GGA-PBEsol run on NaBiF6 (R-3, No. 148), neutral Vac_{Na} center, 32-atom cell (remark: doubtful: it relaxed to a cell whose proportions differ from the given one's by over 8%) finished: total magnetization of the cell = 1 μB, highest spin moment of any atom = 0.101 μB
r²SCAN run on LaTaN2O (Pmc21), neutral Ta vacancy, 40-atom cell finished: total magnetization of the cell = 5 μB, highest spin moment of any atom = 0.927 μB
GGA-PBEsol run on Ti3NbAl2N2 (P3m1), Mn substituting for Ti (site 1 of 3), 1 in 12 (remark: doubtful) finished: total magnetization of the cell = 2.014 μB
r²SCAN run on BaBe2ZnB2O6F2 (P-3, No. 147), neutral Vac_{F} center, 42-atom cell finished: total magnetization of the cell = 1 μB, highest spin moment of any atom = 0.045 μB
HSE03 run on ordered In0.75Ga0.25As (P3m1, No. 156), Ge_{Ga} center, 1 in 4 (remark: doubtful) finished: total magnetization of the cell = 0.000 μB, highest spin moment of any atom = 0.000 μB
r2SCAN+rVV10 run on BN (F-43m, No. 216), Ni_{B} center, 1 in 27 finished: total magnetization of the cell = 3 μB, highest spin moment of any atom = 1.560 μB
GGA-PBEsol run on Al2O3 (Pm), Cd substituting for Al (site 6 of 6), 1 in 12 finished: total magnetization of the cell = 1 μB, highest spin moment of any atom = 0.234 μB
GGA-PBEsol run on Sr3Sc2O6 (I4/mmm, No. 139), K_{Sr} center (8-fold site), 1 in 9 (remark: doubtful) finished: total magnetization of the cell = 0.250 μB, highest spin moment of any atom = 0.021 μB